monoclinic BeAs<sub>2</sub>O<sub>6</sub> (#5); r2SCAN+rVV10; net spin moment 0.00 Bohr magnetons per atom
trigonal As<sub>9</sub>F (#147); r2SCAN+rVV10; ΔE<sub>f</sub> -0.26 eV per atom
ScAg2Sn (P63/mmc); r²SCAN; cell volume per atom 20.4 Å³ per atom
monoclinic BiAl(BO₃)₂ (C2); HSE; calculated band gap 5.55 eV
ZrMo2Ga4 (I4/mmm), no spin; r²SCAN; ΔE<sub>f</sub> -0.34 eV per atom
tetragonal TaW<sub>2</sub>Ge (#131); r²SCAN; volumetric mass density 16.38 g/cc; energy relative to the most stable decomposition products 149 meV atom⁻¹; cohesive energy 6.96 eV per atom; density of states at the Fermi energy 0.38 per eV per atom
orthorhombic GeO (#63), non-spin-polarized; r2SCAN+rVV10; calculated band gap 0.60 eV
rhombohedral BaSnSb<sub>2</sub>S<sub>6</sub> (#148); r²SCAN; net spin moment 0.00 Bohr magnetons per atom